Calculated properties

With rSCAN, we obtain for monoclinic O5SbTa in #6 a mean electron mass of 0.50 m_e.
With PBE, we obtain for tetragonal Ga2LaO6Y in #123 (pressure: 12 GPa) a mean electron mass of 0.54 m_e.
With PBEsol, we obtain for rhombohedral BiLi2NbO6 in #146 (under uniaxial strain of +1.5% in the [0001] direction, other dimensions fixed) a mean electron mass of 0.74 m_e.
Calculations on tetragonal CdCu2Se4Si in #82 (ε_[001] = +1.5%, uniaxial) with PBEsol yield a mean electron mass of 0.06 m_e.
With rev-vdW-DF2, we obtain for WMoS2Se2 in P-6m2 a mean electron mass of 0.64 m_e.
With PBEsol, we obtain for monoclinic AlO6Y3 in #8 a mean electron mass of 0.44 m_e.
Calculations on orthorhombic LuO7YZr2 in #74 with PBEsol yield a mean electron mass of 0.61 m_e.
With r2SCAN, we obtain for CdZn2Sc2O6 in R3m a mean electron mass of 0.42 m_e.
Calculations on Sc3InAlN5 in I4mm with PBEsol (remark: doubtful: the gap is so narrow that the bands may be inverted) yield a mean electron mass of 0.24 m_e.
With LDA, we obtain for cubic ordered Al0.75In0.25N in #221 (ε_[110] = -3%, uniaxial) a mean electron mass of 0.36 m_e.
With AM05, we obtain for tetragonal BaO3Ti in #87 (remark: doubtful) a mean electron mass of 2.19 m_e. In the lab, BaO3Ti (P4mm) shows an electron mass of 6.5 m_e.
Calculations on orthorhombic MgO3Zn2 in #36 ((001) biaxial strain, ε = -1.5%) with PBE yield a mean electron mass of 0.23 m_e.